{"compound": "Ga1 Mg2 N4 Nb1", "space_group": "Pmn2₁, no. 31", "method": "r2SCAN", "C11 [GPa]": 265, "C12 [GPa]": 111, "C13 [GPa]": 103, "C22 [GPa]": 248, "C23 [GPa]": 104, "C33 [GPa]": 190}
{"compound": "Ru2 Si1 Y2", "space_group": "C2/c, no. 15", "method": "r2SCAN", "C11 [GPa]": 159, "C12 [GPa]": 95.3, "C13 [GPa]": 122, "C22 [GPa]": 157, "C23 [GPa]": 93.2, "C33 [GPa]": 161}
{"compound": "As2 La1 Rh5", "space_group": "Immm, no. 71", "method": "r2SCAN", "C44 [GPa]": 49.0, "C55 [GPa]": 110, "C66 [GPa]": 73.0}
{"compound": "C1 Fe2 Hf2 Si2", "space_group": "C2/m, no. 12", "method": "r2SCAN", "C44 [GPa]": 158, "C55 [GPa]": 109, "C66 [GPa]": 106, "C15 [GPa]": 18.9, "C25 [GPa]": 2.4, "C35 [GPa]": -18.6}
{"compound": "Al1 Zn7", "space_group": "I4/mmm, no. 139", "method": "r2SCAN", "C11 [GPa]": 146, "C12 [GPa]": 58.8, "C13 [GPa]": 58.0, "C33 [GPa]": 146, "C44 [GPa]": -0.4, "C66 [GPa]": 0.6}
{"compound": "C₃₀H₃₀Dy₂N₂O₁₆", "space_group": "P1̄, no. 2", "method": "r2SCAN+rVV10", "C44 [GPa]": 10.9, "C55 [GPa]": 17.1, "C66 [GPa]": 22.0, "C14 [GPa]": -1.3, "C15 [GPa]": -1.9, "C16 [GPa]": -12.3}
{"compound": "Au1 Cs1 Se1", "space_group": "Cmcm, no. 63", "method": "r2SCAN+rVV10", "C44 [GPa]": 14.2, "C55 [GPa]": 2.5, "C66 [GPa]": 0.4}
{"compound": "La2SeS2", "space_group": "Cmc21", "method": "r2SCAN+rVV10", "C44 [GPa]": 32.5, "C55 [GPa]": 29.0, "C66 [GPa]": 31.1}
{"compound": "TiWMn2", "space_group": "Fm-3m", "method": "r2SCAN", "C11 [GPa]": 515, "C12 [GPa]": 131, "C44 [GPa]": 105}
{"compound": "Co1 Ge1 V1", "space_group": "F4̄3m, no. 216", "method": "r2SCAN", "C11 [GPa]": 321, "C12 [GPa]": 130, "C44 [GPa]": 103}
{"compound": "B2 Ir1 Ni3", "space_group": "C2/m, no. 12", "method": "r2SCAN", "C46 [GPa]": -34.5}
{"compound": "Au4 Mg1 Sc1", "space_group": "C2/m, no. 12", "method": "r2SCAN", "C44 [GPa]": 65.6, "C55 [GPa]": 35.8, "C66 [GPa]": 53.6, "C15 [GPa]": 5.5, "C25 [GPa]": -1.1, "C35 [GPa]": 17.2}
{"compound": "C₆H₈Cl₂N₂Pd", "space_group": "P2/c, no. 13", "method": "r2SCAN+rVV10", "C11 [GPa]": 22.5, "C12 [GPa]": 5.5, "C13 [GPa]": 15.0, "C22 [GPa]": 51.1, "C23 [GPa]": 3.7, "C33 [GPa]": 30.6}
{"compound": "Se5 Y6 Zn1", "space_group": "C2/m, no. 12", "method": "r2SCAN", "C44 [GPa]": 61.6, "C55 [GPa]": 61.3, "C66 [GPa]": 46.4, "C15 [GPa]": -20.0, "C25 [GPa]": 20.2, "C35 [GPa]": 0.1}
{"compound": "NaSn(C₂O₄)F·H₂O", "space_group": "P1̄, no. 2", "method": "r2SCAN+rVV10", "C24 [GPa]": -0.8, "C25 [GPa]": -5.0, "C26 [GPa]": 0.4, "C34 [GPa]": -6.6, "C35 [GPa]": -5.4, "C36 [GPa]": 1.4}
{"compound": "Pd1 Sn6 Sr2", "space_group": "P3̄m1, no. 164", "method": "r2SCAN", "C11 [GPa]": 73.8, "C12 [GPa]": 37.2, "C13 [GPa]": 34.0, "C33 [GPa]": 91.9, "C44 [GPa]": 22.1, "C14 [GPa]": -3.4}
{"compound": "Hf3 Pt4 Sc1", "space_group": "Pm, no. 6", "method": "r2SCAN", "C11 [GPa]": 235, "C12 [GPa]": 168, "C13 [GPa]": 149, "C22 [GPa]": 257, "C23 [GPa]": 139, "C33 [GPa]": 181}
{"compound": "Cu2 Ge1 Se4 Sr1", "space_group": "Ama2, no. 40", "method": "r2SCAN", "C11 [GPa]": 95.4, "C12 [GPa]": 31.4, "C13 [GPa]": 32.6, "C22 [GPa]": 69.7, "C23 [GPa]": 18.8, "C33 [GPa]": 96.9}
{"compound": "La2 Ni2 Sn1", "space_group": "Cmmm, no. 65", "method": "r2SCAN", "C11 [GPa]": 81.8, "C12 [GPa]": 62.1, "C13 [GPa]": 71.2, "C22 [GPa]": 103, "C23 [GPa]": 48.0, "C33 [GPa]": 86.5}
{"compound": "Cu1 K1 Np1 S3", "space_group": "Cmcm, no. 63", "method": "r2SCAN", "C11 [GPa]": 103, "C12 [GPa]": 18.1, "C13 [GPa]": 15.4, "C22 [GPa]": 39.5, "C23 [GPa]": 15.9, "C33 [GPa]": 124}
{"compound": "CaAgIn2", "space_group": "Cmcm", "method": "r2SCAN", "C11 [GPa]": 101, "C12 [GPa]": 31.3, "C13 [GPa]": 41.2, "C22 [GPa]": 98.1, "C23 [GPa]": 30.2, "C33 [GPa]": 94.2}
{"compound": "Ga1 Rh3 Y4", "space_group": "Pmm2, no. 25", "method": "r2SCAN", "C44 [GPa]": 41.8, "C55 [GPa]": 27.0, "C66 [GPa]": 40.5}
{"compound": "As1 Cr1 O6 Rh1", "space_group": "P3̄1c, no. 163", "method": "r2SCAN+U", "C11 [GPa]": 419, "C12 [GPa]": 190, "C13 [GPa]": 156, "C33 [GPa]": 298, "C44 [GPa]": 163, "C15 [GPa]": 11.8}
{"compound": "Ho(SeO3)F", "space_group": "P21/c", "method": "r2SCAN", "C11 [GPa]": 226, "C12 [GPa]": 36.0, "C13 [GPa]": 32.7, "C22 [GPa]": 129, "C23 [GPa]": 34.6, "C33 [GPa]": 141}
{"compound": "ZrCoRhZn", "space_group": "F-43m", "method": "r2SCAN", "C11 [GPa]": 205, "C12 [GPa]": 133, "C44 [GPa]": 80.8}
{"compound": "Al1 Mg2 Sc3", "space_group": "P4/mmm, no. 123", "method": "r2SCAN", "C11 [GPa]": 82.7, "C12 [GPa]": 46.4, "C13 [GPa]": 52.0, "C33 [GPa]": 70.8, "C44 [GPa]": 72.7, "C66 [GPa]": 59.2}
{"compound": "Nb2 Se4 V1", "space_group": "C2/m, no. 12", "method": "r2SCAN", "C46 [GPa]": 11.8}
{"compound": "Mn1 Sc3 Si3", "space_group": "C2/m, no. 12", "method": "r2SCAN", "C46 [GPa]": 0.3}
{"compound": "Ag2 Mg9 Y3", "space_group": "Immm, no. 71", "method": "r2SCAN", "C11 [GPa]": 83.2, "C12 [GPa]": 35.4, "C13 [GPa]": 25.8, "C22 [GPa]": 67.1, "C23 [GPa]": 41.5, "C33 [GPa]": 74.8}
{"compound": "astrakhanite-type Na₂Cd(SO₄)₂·4H₂O", "method": "r2SCAN", "C44 [GPa]": 17.3, "C55 [GPa]": 18.2, "C66 [GPa]": 23.3, "C15 [GPa]": 1.6, "C25 [GPa]": 3.4, "C35 [GPa]": 2.7}
{"compound": "Ca3Pt4Si4", "space_group": "Immm", "method": "r2SCAN", "C44 [GPa]": 41.8, "C55 [GPa]": 51.4, "C66 [GPa]": 16.2}
{"compound": "HgC₂NH₂I₂", "space_group": "P1̄, no. 2", "method": "r2SCAN+rVV10", "C11 [GPa]": 14.8, "C12 [GPa]": 7.6, "C13 [GPa]": 6.7, "C22 [GPa]": 20.8, "C23 [GPa]": 3.9, "C33 [GPa]": 20.9}